Calculated properties

compound, symmetry, system, functional, result
orthorhombic Ca3Pt2Ga2, Pbcm, neutral vacant Ca site (VCa), r2SCAN meta-GGA, change of the net moment by a vacancy 0.00 μB
(103) tetragonal Y4As2O surface, I4/mmm, -, r2SCAN+rVV10, work function 3.00 eV
tetragonal Hf4NbN5, I4/m, -, r2SCAN meta-GGA, shear modulus 161 GPa; Young's modulus 406 GPa
triclinic K2SnTe3, P-1, -, HSE06 hybrid DFT, magnetic moment 0.00 μB per atom
α-Bi2Mo3O12, -, Na interstitial (Na_i), "r2SCAN, against HSE06's band edges", "defect's donor level, below the conduction-band bottom 0.74 eV; defect's deepest level, from the nearer band edge 0.74 eV"
monoclinic Hf2Ti2C3, C2/m, -, r2SCAN meta-GGA, density 8.91 g/cm³; energy above competing phases 13 meV/atom; cohesive energy 7.38 eV/atom; states at Fermi level 0.34 per eV per atom
Al2CO, P63mc, (11-20) surface, r2SCAN+rVV10, semilocal ionisation energy 4.70 eV; semilocal electron affinity 2.80 eV
(001) tetragonal Li4OI2 surface, I4/mmm, -, r2SCAN+D4, ionization energy 6.26 eV
tetragonal CaCu4Al8, I4/mmm, H interstitial (H_i), r2SCAN meta-GGA, binding energy of one added H atom -0.45 eV; volume that one added H atom takes up 1.9 Å³; change of the cell's net moment with one H atom added 0.00 μB
tetragonal MnNi6Zn, P4/mmm, -, r2SCAN meta-GGA, elongation of the equilibrium shape 1.01; flatness of the equilibrium shape 1; mean surface energy of the equilibrium shape 2.135 J/m²; formation energy of a 5 nm particle 0.036 eV per atom; sphericity of the equilibrium shape 0.94
(012) triclinic Ti4Ta2Nb5 surface, P-1, -, r2SCAN meta-GGA, work function 4.24 eV
rhombohedral Sb2TeCl, R-3m, -, r2SCAN+rVV10, volume 32.4 Å³ per atom